Calculated properties

crystal & symmetry & system & functional & result \\
\hline
Pb₂ZrTiO₆ (lead zirconate titanate 50/50) & Fm3̄m, no. 225 & at 7.5 GPa & mBJ & theoretical lowest direct bandgap 3.228 eV \\
C2 Si1 W1 & P3m1, no. 156 & +1.5% isotropic strain within the (0001) plane & PET-OMat-S (machine-learned potential) & energy relative to the unstrained structure 7.122 meV per atom; ⟨σ∥⟩ (tension positive) 5.883 GPa \\
Cs2AuScCl6 & P-3m1 & - & hybrid DFT (HSE06) & theoretical bandgap 3.62 eV \\
N5 Nb1 Ti4 & Immm, no. 71 & - & vdW-DF2 & atomic volume 10.5 Å³ per atom \\